Calculated properties

At the RPBE//rev-vdW-DF2 level, the reaction Rh(Me-amd)(CO)2* → Rh(CH3NC(CH3)NCH2)(CO)2* + H* on Rh(111) precovered with 10.2 H per nm² (1.57 nm² cell, Me-amd: N,N'-dimethylacetamidinate) shows a TS energy vs. gas-phase reactant of -0.11 eV and a transition-state energy relative to that on the clean surface, both referenced to the gas phase of 0.45 eV.
At the rev-vdW-DF2 level, the reaction Ru(dmpd)2* → Ru(dmpd)* + dmpd* on Ru(0001) precovered with 7.5 O per nm² (1.59 nm² cell, dmpd: 2,4-dimethylpentadienyl) (remark: this method missed its lab check on clean surfaces' barriers; the barrier may be far too high, as the path may not begin at the reactant's lowest pose; any barrier to entering the layer is left out; DFT didn't follow the whole path; the saddle is mainly another motion than the bond's breaking) shows a TS energy vs. gas-phase reactant of -0.29 eV.
According to RPBE//rev-vdW-DF2, the reaction SiH3N(CH3)2* → SiH2N(CH3)2* + H* on Si-terminated PtSi(011) (axes b < a < c) precovered with 3.8 CH3 per nm² (1.58 nm² cell) (remark: any barrier to entering the layer is left out) has a TS energy vs. gas-phase reactant of 0.82 eV.
At the RPBE//rev-vdW-DF2 level, the reaction Cu(hfac)(cod)* → Cu(hfac)* + cod* on Al-terminated θ-CuAl2(001) precovered with 1.6 CH3CH(CH2)CH3 per nm² (1.83 nm² cell, cod: 1,5-cyclooctadiene, hfac: hexafluoroacetylacetonate) (remark: the layer has a lower arrangement that the search missed; the saddle has no imaginary mode on a rigid slab; the surface itself rearranges; the layer rearranges into a lower form than its reference; further bonds break past the saddle) shows a TS energy vs. gas-phase reactant of 0.40 eV.
According to optB88-vdW//rev-vdW-DF2, the reaction NiCp(NO)* → Ni(cyclo[CCHCHCHCH])(NO)* + H* on Ni/Si-terminated NiSi(111) precovered with 2.6 N(CH3)2 per nm² (1.16 nm² cell) (remark: the same calculation in rev-vdW-DF2 missed its lab check on clean surfaces' barriers; the layer rearranges into a higher form than its reference, and a lower one may exist; a lower path may have been missed) has a TS energy vs. gas-phase reactant of -0.51 eV.
According to rev-vdW-DF2, the reaction Zn(C2H5)2* → Zn(C2H5)* + C2H5* on Ir(111) precovered with 2.5 Me-amd per nm² (1.61 nm² cell, Me-amd: N,N'-dimethylacetamidinate) (remark: this method missed its lab check on clean surfaces' barriers; the saddle is mainly another motion than the bond's breaking) has a TS energy vs. gas-phase reactant of -1.09 eV.
At the RPBE//rev-vdW-DF2 level, the reaction WOF4* → WF4* + O* on Si-terminated tetragonal WSi2(112) precovered with 18.5 W per nm² (1.24 nm² cell) (remark: the barrier may be too high, as the path starts above the reactants' lowest state; the surface itself rearranges; the layer is metastable; further bonds break past the saddle) shows a TS energy vs. gas-phase reactant of -3.11 eV.
At the RPBE//rev-vdW-DF2 level, the reaction SiHCl3* → SiHCl2* + Cl* on Si-terminated Mo3Si(110) precovered with 8.9 Cl per nm² (1.35 nm² cell) (remark: the saddle has no imaginary mode on a rigid slab; the surface itself rearranges; the layer rearranges into a higher form than its reference, and a lower one may exist; DFT didn't follow the whole path; the saddle is mainly another motion than the bond's breaking) shows a TS energy vs. gas-phase reactant of 5.00 eV.
According to RPBE//rev-vdW-DF2, the reaction RuCl4* → RuCl3* + Cl* on Ru/Si-terminated CsCl-type RuSi(110) with 16.5 Ru per nm² preadsorbed (0.97 nm² cell) (remark: the program warned about an electronic state) has a TS energy vs. gas-phase reactant of -4.87 eV and a transition-state energy relative to that on the clean surface, both referenced to the gas phase of -2.86 eV.
At the r2SCAN+rVV10//rev-vdW-DF2 level, MoCl5* → MoCl4* + Cl* on Mo(321) precovered with 10.8 H/nm² (1.11 nm² cell) (remark: the same calculation in rev-vdW-DF2 missed its lab check on clean surfaces' barriers; the saddle has no imaginary mode on a rigid slab; the layer rearranges into a higher form than its reference, and a lower one may exist; any barrier to entering the layer is left out; further bonds break past the saddle) shows a TS energy vs. gas-phase reactant of -5.60 eV.
At the rev-vdW-DF2 level, the reaction Co(tmeda)Cl2* → CoCl2* + tmeda* on Co/Si-terminated CoSi(100) precovered with 6.4 Cl per nm² (1.56 nm² cell, tmeda: tetramethylethylenediamine) (remark: this method missed its lab check on clean surfaces' barriers; the barrier may be far too high, as the path may not begin at the reactant's lowest pose; any barrier to entering the layer is left out; only an estimate, as no saddle converged) shows a TS energy vs. gas-phase reactant of -0.54 eV.
At the rev-vdW-DF2 level, bond cleavage in MoF6* forming MoF5* + F* on Si-terminated tetragonal MoSi2(112) after preadsorption of 7.3 F atoms nm⁻² (1.24 nm² cell) (remark: this method missed its lab check on clean surfaces' barriers; the surface itself rearranges; the layer rearranges into a higher form than its reference, and a lower one may exist; may include a further rebuilding of the surface; any barrier to entering the layer is left out; the saddle is mainly another motion than the bond's breaking) shows a TS energy vs. gas-phase reactant of -0.50 eV.
According to RPBE//rev-vdW-DF2, the reaction Co(CO)3(NO)* → Co(CO)3* + NO* on Si-terminated CoSi2(111) precovered with 5.4 N per nm² (1.12 nm² cell) (remark: the layer has a lower arrangement that the search missed; the barrier may be too high, as the path starts above the reactants' lowest state; the saddle has no imaginary mode on a rigid slab; the surface itself rearranges; the layer rearranges into a higher form than its reference, and a lower one may exist; may include a further rebuilding of the surface; the layer is metastable) has a TS energy vs. gas-phase reactant of 0.86 eV.
According to RPBE//rev-vdW-DF2, the reaction Ti(N(CH3)2)3(Cp)* → Ti(cyclo[CCHCHCHCH])(N(CH3)2)3* + H* on Si-terminated C54-TiSi2(111) precovered with 4.4 I per nm² (1.82 nm² cell) (remark: the layer rearranges into a higher form than its reference, and a lower one may exist) has a TS energy vs. gas-phase reactant of 3.61 eV.
According to rev-vdW-DF2, adsorbed AlI3 → adsorbed AlI2 + adsorbed I on Al/Ni-terminated NiAl(110) bearing 2.4 acac ligands per nm² (1.64 nm² cell, acac: acetylacetonate) (remark: this method missed its lab check on clean surfaces' barriers; the saddle has no imaginary mode on a rigid slab; DFT didn't follow the whole path) has a TS energy vs. gas-phase reactant of -1.52 eV.
According to RPBE//rev-vdW-DF2, bond scission in SiBrI3* yielding SiBrI2* + I* on Si-terminated HfSi(210) (axes chosen so that b < c < a) (remark: it probably has a faster way to split; a reactant or product has no intact minimum) has a TS energy vs. gas-phase reactant of -1.52 eV.